1. gas-phase oxidative addition TaHCp2 + H2 → TaH3Cp2: ωB97X-D3(BJ) Hirshfeld charge on the Ta in the first reactant 0.24 e, H-H distance (reacting bond in the second reactant) 0.76 Å, H-H Mayer bond order (reacting bond in the second reactant) 1.00